wurtzite GaN (P6₃mc, no. 186), vacancy-Sc pair (V_N–Sc_Ga), in the q = +1 charge state
functional: r2SCAN meta-GGA
remark: such values missed their lab check
initial-state N 1s BE shift vs. pristine bulk (one atom, 2.5 Å from defect center): 0.09 eV
ΔE_B(N 1s) relative to the perfect crystal (initial state, mean of 2 atoms 2.6 Å from the defect centre): 0.03 eV
initial-state N 1s BE shift vs. pristine bulk (one atom, 2.9 Å from defect center): 0.76 eV
ΔE_B(N 1s) relative to the perfect crystal (initial state, mean of 4 atoms 3.3 Å from the defect centre): 0.56 eV
ΔE_B(N 1s) relative to the perfect crystal (initial state, mean of 2 atoms 3.7 Å from the defect centre): 0.52 eV

wurtzite AlN (P6₃mc, no. 186), vacancy-Be pair (V_N–Be_Al), in the q = +2 charge state
functional: r2SCAN meta-GGA
remark: such values missed their lab check
initial-state N 1s BE shift vs. pristine bulk (one atom, 2.1 Å from defect center): 0.69 eV
ΔE_B(N 1s) relative to the perfect crystal (initial state, mean of 2 atoms 2.2 Å from the defect centre): 0.66 eV
ΔE_B(N 1s) relative to the perfect crystal (initial state, mean of 2 atoms 3.3 Å from the defect centre): 1.31 eV
initial-state N 1s BE shift vs. pristine bulk (one atom, 4.1 Å from defect center): 1.29 eV
initial-state N 1s BE shift vs. pristine bulk (one atom, 4.2 Å from defect center): 1.27 eV
initial-state N 1s BE shift vs. pristine bulk (one atom, 5.3 Å from defect center): 1.49 eV